With HSE06 hybrid DFT, we obtain for N_O + F near the interface of amorphous HfO2 on amorphous In2O3 (in the amorphous In2O3, 0.6 Å away from interface 1) (remark: one site in one model; its depth differs with its charge; not checked against measurements) a binding energy (positive if bound) relative to a free F atom (charge -1 before and after) of 3.51 eV. Calculations on an O vacancy with added F near the interface of Hf0.5Zr0.5O2/SiO2 on Si(001) (0.1 Å into the amorphous Hf0.5Zr0.5O2 from interface 2, the first interface of SiO2 with Hf0.5Zr0.5O2) with r2SCAN meta-GGA (remark: one site in one model; the defect moves or rebonds away from this site; includes a wider rearrangement of the stack; a lower state of another sort isn't counted; a lower structure may be missing; not checked against measurements) yield a binding energy (positive if bound) relative to a free F atom (Fermi level at the VBM of Si) of 5.53 eV and a binding energy (positive if bound) relative to a free F atom (Fermi level at mid-gap of Si) of 5.91 eV. With HISS, we obtain for a Ga dangling bond (backed by two As and one O) with added F near the interface of Al2O3 on Ga-terminated GaAs(001) (depth 0.7 Å in GaAs from interface 1, upper cation-terminated GaAs(001)/Al2O3 interface) (remark: one site in one model; the site was built around H, so may be tight; a lower structure may be missing; the passivant also bonds to other atoms; not checked against measurements) a binding energy (positive if bound) relative to a free F atom (charge 0 before and after) of 5.93 eV, a binding energy (positive if bound) relative to a free F atom (Fermi level at the VBM of GaAs) of 4.53 eV, a binding energy (positive if bound) relative to a free F atom (Fermi level at mid-gap of GaAs) of 5.34 eV and a binding energy (positive if bound) relative to a free F atom (Fermi level at the CBM of GaAs) of 5.56 eV. Calculations on V_O with added F near the a-Hf0.5Zr0.5O2/a-SiO2 interface (in the amorphous Hf0.5Zr0.5O2, 0.3 Å away from interface 1) with r2SCAN meta-GGA (remark: one site in one model; a lower structure may be missing; not checked against measurements) yield a binding energy (positive if bound) relative to a free F atom (Fermi level at the VBM of amorphous Hf0.5Zr0.5O2) of 3.88 eV and a binding energy (positive if bound) relative to a free F atom (Fermi level at mid-gap of amorphous Hf0.5Zr0.5O2) of 5.99 eV.